[DFT (r2SCAN)] Sr23Hf4GeO32 (space group Cmmm), spin polarization neglected: cell volume per atom = 17 Å^3/atom
[r²SCAN+rVV10] Zr5Se8 (space group Cm): ΔH_f = -1.5 eV/atom
[hybrid DFT (HSE06)] Rb2Pb4O7 (space group P-1): theoretical direct band gap = 2.02 eV
[r²SCANh] LiAg7Ge4Se4S8 (space group P1): theoretical band gap including spin-orbit coupling = 1.70 eV, density = 4.83 g cm⁻³, E_compound − E_competing phases = 11 meV/atom
[r²SCAN+rVV10] SrBi2O6 (space group P-31m): lowest formation energy of an A_B + B_A antisite defect pair = 4.90 eV
[DFT-PBEsol] MoPt3Si4 (001) (space group Pnma): γ_surf = 1.9 J/m2
[DFT (r2SCAN)] La2InO2 (space group I4/mmm), neutral oxygen monovacancy: vacancy-induced change in total magnetic moment = 0.14 Bohr magnetons
[DFT (r2SCAN)] Y2W2O9 (space group P21/c): ΔH_f = -3.0 eV/atom
[DFT (r2SCAN)] LaAg2Bi2 (space group Cmcm): density = 9.73 g cm⁻³, E_compound − E_competing phases = 30 meV/atom, cohesive energy per atom = 3.36 eV/atom, D(E_F) = 0.27 per eV per atom
[DFT (r2SCAN)] Sr3Au4Si4 (space group Immm): density = 7.89 g cm⁻³, E_compound − E_competing phases = 21 meV/atom, cohesive energy per atom = 4.06 eV/atom, D(E_F) = 0.43 per eV per atom
[RPBE] Cu3Au-type Mn3Ge (111) (remark: on the first side of (111), next to Ge and Mn): dissociative chemisorption energy of N2 with fragments on neighbouring sites at the RPBE level = 1.02 eV
[hybrid DFT (HSE06)] Li2C2O4 (space group P21/c): theoretical direct band gap = 5.30 eV